[HSE06 (partly with r2SCAN force constants) + T-matrix and Boltzmann transport] diamond cubic Si [Fd-3m], interstitial C, neutral (remark: the same calculation in r2SCAN missed its lab check; rough, as its electronic state depends on the k-points; rough, as an atom is too loosely held to be harmonic): defect concentration at which κ_latt(300 K) is 10% below its defect-free value = 2.7e+18 cm⁻³, defect concentration at which κ_latt(300 K) is 50% below its defect-free value = 5.3e+19 cm⁻³
[HISS] O vacancy with 2 neighboring O replaced by 2 N, near the a-Al2O3/a-InGaZnO4 interface, 0.2 Å into the a-InGaZnO4 from interface 1 (remark: one site in one model; one charge is only metastable; the same calculation in HSE06 missed its lab check): 0/-1 trap level above the valence band edge of amorphous InGaZnO4 = 4.52 eV, 0/-2 trap level above the valence band edge of amorphous InGaZnO4 = 4.09 eV, -1/-2 trap level above the valence band edge of amorphous InGaZnO4 = 3.67 eV
[HSE06-D3(BJ)//r2SCAN+rVV10] OH-terminated amorphous HfO2 (6.7 OH nm⁻²), reaction AlMe3 → AlMe2* + Me* (AlMe3 = trimethylaluminium), slab cell with a surface area of 1.19 nm² (remark: not checked against measurements; one patch of a glass that a learned potential made): reaction energy before product desorption, relative to the separated reactants = -1.81 eV
[harmonic transition-state theory on r2SCAN+rVV10//rev-vdW-DF2] dissociation step *RuO(CH3)F3 → *RuOF3 + *CH3 on the (0001) facet of Ru (remark: the same calculation in rev-vdW-DF2 missed its lab check on barriers; further bonds break past the saddle): log10 of the forward rate constant in s⁻¹ at 200 °C = 7.6, log10 of the forward rate constant in s⁻¹ at 300 °C = 8.7, log10 of the forward rate constant in s⁻¹ at 400 °C = 9.5, 300 °C reverse rate constant per site at unit coverages, log10(k/s⁻¹) = 3.4
[transition-state theory on rev-vdW-DF2//r2SCAN+rVV10] (101)-oriented α-cristobalite SiO2 capped with 4.9 Cl atoms per nm² of surface, aniline adsorbed, 1.63 nm² periodic slab, gas held at 10 Pa (remark: not checked against measurements): log10 of the equilibrium site occupancy (fraction of sites) by the intact molecule at 250 °C, neglecting reactions = -9.3
[transition-state theory on r2SCAN+rVV10 (no better than guessing on published processes)] bare Ru(0001) versus amorphous SiO2 with 4.1 OH per nm², initial uptake of (1-ethyl-1,4-cyclohexadiene)(ethylbenzene)ruthenium after the inhibitor butanal (100 Pa; a layer with a one-molecule gap in each cell wherever it stays), precursor at 10 Pa (remark: this method missed its lab check on sticking probabilities; first steps on ideal surfaces, not a film's selectivity; one patch of a glass that a learned potential made; the limits are for a further step that takes 1 s or no time; the reference surface relaxed to a lower form; the slab has a lower form; this approach missed its lab check on selectivity; uptake on Ru(0001) is rough; uptake on SiO2 is rough): lower limit of log_10[R_uptake(Ru(0001))/R_uptake(SiO2)] at 150 °C = -12.0, lower limit of log_10[R_uptake(Ru(0001))/R_uptake(SiO2)] at 250 °C = -10.3, lower limit of log_10[R_uptake(Ru(0001))/R_uptake(SiO2)] at 350 °C = -8.6, upper limit of log10(R_Ru(0001)/R_SiO2) for uptake at 150 °C = -7.7, upper limit of log10(R_Ru(0001)/R_SiO2) for uptake at 250 °C = -3.1, upper limit of log10(R_Ru(0001)/R_SiO2) for uptake at 350 °C = -1.0
[LAK] Zr3Au2Al [Fd-3m], r2SCAN structure: ρλ at constant λ = 30.2 ×10⁻¹⁶ Ω m²
[RPBE] Si adatom on CrB-structured YSi(010) with Y termination, most stable bulk-truncated termination (remark: the same calculation in r2SCAN missed its lab check on pure metals' adatoms; this ideal face wouldn't be stable in equilibrium): Em (∥ [001]) = 1.28 eV, migration energy barrier transverse to [001] = 2.26 eV
[r2SCAN-D4//PBE0-D3(BJ)] gas-phase reaction CH3CHNH → CH3CN + H2 (remark: not checked against measurements): enthalpy change for the reaction at 298 K = 46.6 kJ/mol
[DFT (r2SCAN)] hydrogen interstitial near the interface between monoclinic HfO2(001) and amorphous SiO2, in m-HfO2, 5.6 Å from interface 2, coordinated to 1 O for q = +1 and 3 Hf for q = -1 (remark: one site in one model; a metastable level in HSE06; the H stays a proton, with its electrons on the stack's own atoms; its depth differs with its charge; the same calculation in HSE06 missed its lab check): trap level Et(0/-1) above EV of monoclinic HfO2 = 1.78 eV
[harmonic transition-state theory on RPBE//rev-vdW-DF2] the reaction IrI3* → IrI2* + I* on Ir(111): log10 of the forward rate constant in s⁻¹ at 200 °C = 9.1, log10 of the forward rate constant in s⁻¹ at 300 °C = 9.6, log10 of the forward rate constant in s⁻¹ at 400 °C = 10.0, 300 °C reverse rate constant per site at unit coverages, log10(k/s⁻¹) = 9.6
[DFT (r2SCAN)] low-density amorphous structure of InGaZnO4 at 4.75 grams per cubic centimetre, O atom (bonded to 1 In and 2 Ga; 3.01 Å from the defect) at an O vacancy holding two H (charge +2; as one H on metal and a hydroxyl; the missing O was bonded to 1 In, 1 Ga and 1 Zn; nearest metals Ga at 1.8 Å, In at 2.1 Å, Zn at 2.6 Å, Ga at 3.1 Å and Zn at 3.8 Å) (remark: not checked against measurements; a learned potential made the glass; without the cell's charged background, about 0.2 eV higher per unit of positive charge; with the core hole its sign may differ): O 1s binding energy shift without final-state effects, relative to the O average in the defect-free film = -0.12 eV, defect-induced initial-state shift in the O 1s binding energy of the same atom = 0.13 eV
[DFT (PBEsol)] indium-doped wurtzite Al0.75Sc0.25N (16.7% of cation sites), zero pressure, one Al28Sc12In8N48 SQS (remark: the same calculation in r2SCAN+rVV10 missed its lab check): ion-clamped dielectric constant perpendicular to c = 5.59, electronic dielectric constant along [0001] = 5.89
[DFT (PBEsol)] single Cu adatom at a close-packed step on Cu(100) with Mg in every other edge site (remark: the same calculation in r2SCAN+rVV10 missed its lab check on metal adatoms; the adatom is metastable, as it's lower once it enters or rearranges the surface; the added element's arrangement is assumed): adsorption energy at the step foot, relative to the free atom (negative = bound) = -3.934 eV
[HSE06 on r2SCAN geometries] amorphous In-Ga-Zn oxide (In:Ga:Zn = 2:1:2), O atom (neighbours Zn at 1.92 Å (which has 4 O), Zn at 1.94 Å (4 O), In at 2.01 Å (4 O); 3.12 Å from the defect) at an O vacancy (charge +2; the missing O was bonded to 3 In; nearest metals In at 2.5 Å, In at 2.5 Å, In at 2.5 Å, In at 3.3 Å and Zn at 3.4 Å) (remark: such values missed their lab check; a learned potential made the glass; includes a lasting rearrangement of the glass): ¹⁷O QCC (C_Q) = 6.35 MHz, asymmetry parameter of the nuclear quadrupole interaction = 0.62
[RPBE] one Ru adatom on strained Ta(110) (εxx = εyy = +1.5%) (remark: not checked against measurements): surface migration energy by the hopping mechanism, easiest direction = 0.669 eV
[scalar-relativistic r2SCAN] N–Ba pair (neutral atoms, isolated), minimum-energy electronic state among those found: ε_HOMO(R = 0.2 Å) = -2.58 eV, ε_HOMO(R = 0.25 Å) = -2.02 eV, ε_HOMO(R = 0.3 Å) = -3.31 eV, ε_HOMO(R = 0.35 Å) = -1.05 eV, ε_HOMO(R = 0.4 Å) = -2.50 eV, ε_HOMO(R = 0.45 Å) = -2.68 eV
[r2SCAN+rVV10] calcium and hafnium co-doped Al0.67Sc0.33N, hexagonal BN-like polymorph with planarity enforced, 2.08% and 2.08% of cation sites respectively, zero pressure, one Al30Sc16HfCaN48 SQS (remark: not checked against measurements): energy difference from the wurtzite phase, E − E_wurtzite = 69.5 meV per formula unit
[ωB97M-V//ωB97X-D3(BJ)] gaseous Fe(acac), name: (acetylacetonato)iron: Fe(4s) character of the attached electron's orbital at the anion's equilibrium geometry = 68 %, Fe(3d) character of the attached electron's orbital at the anion's equilibrium geometry = 16 %, contribution from outside the free atoms' occupied shells to the extra electron's orbital in the optimised anion = 11 %, rms radius of the anion orbital holding the extra electron after geometry relaxation = 2.2 Å
[DFT-LDA] perovskite SrSnO3, (110) film at 0% biaxial strain, space group P-1, pseudocubic axes a ≤ b, single domain at 0 K and fixed strain (remark: not checked against measurements; functionals give different space groups): through-thickness large-signal dielectric constant κ for a ±1 MV/cm field swing = 16.3, induced OOP polarization at a bias field of 1 MV/cm = 1.35 μC/cm2, out-of-plane Wst at 1 MV/cm = 0.68 J/cm³
[RPBE] CaCu5-type Cu5Y [#191] (remark: not checked against measurements): resistivity–mean free path product for transport along a, constant-λ approximation = 14.0 ×10⁻¹⁶ Ω m², ρ₀λ product along c (constant mean free path approximation) = 6.39 ×10⁻¹⁶ Ω m², ρλ averaged over directions at constant λ = 10.0 ×10⁻¹⁶ Ω m²
[HSE06+D3(BJ)] Se vacancy with added 2 F near the interface of amorphous HfO2 on monolayer WSe2, distance to interface 1 = 1.6 Å, in 1L-WSe2 (remark: one site in one model): total spin magnetization in charge state -4 = 0.00 Bohr magnetons
[DFT (r2SCAN)] amorphous In-Ga-Zn-O (In:Ga:Zn = 3:1:2), In atom (bonded to 6 O; to 5 O without the defect; 2.68 Å from the defect) at interstitial H (charge -1; as a hydroxyl; nearest metals Zn at 2.4 Å, Zn at 2.4 Å, In at 2.6 Å, In at 2.7 Å and In at 2.9 Å) (remark: such values missed their lab check, which had only other elements; a learned potential made the glass; the structure isn't a minimum in HSE06; it may ionize in a larger cell; metals trap two of the electrons, and in HSE06 such forms are almost never as stable as charge +1; includes a lasting rearrangement of the glass): ¹¹⁵In quadrupole coupling C_Q (eQV_zz/h) = -159 MHz, asymmetry parameter of the nuclear quadrupole interaction = 0.35
[rev-vdW-DF2] transfer of one chlorine atom from adsorbed MoO(NH3)Cl to the Mo/N-terminated β-Mo2N(001) surface to leave adsorbed MoO(NH3) (remark: this method missed its lab check): transition-state energy relative to the adsorbed reactant = 0.72 eV